Calculated properties

formula; case; method; result
the gas-phase reaction MoCp2 + cyclo[NHSiH2NHSiH2] → MoH(cyclo[NSiH2NHSiH2])Cp2; "second reactant: a molecular model of a silazane ring of two Si; surface modeled: silicon nitride"; ωB97X-D3(BJ); net charge on the Mo atom in reactant 1 by Hirshfeld partitioning 0.36 e
the gas-phase addition MoO2(acac)2 + SiH2Cl2 → MoO(SiH2ClO)(acac)2Cl; acac: acetylacetonate; ωB97X-D3(BJ); "net charge on the Mo atom in reactant 1 by Hirshfeld partitioning 0.93 e; length of the silicon–chlorine bond that reacts in the second reactant 2.04 Å; Mayer bond index for the Si-Cl bond that reacts in the second reactant 1.18; q_Hirshfeld(Si) in reactant 2 0.35 e"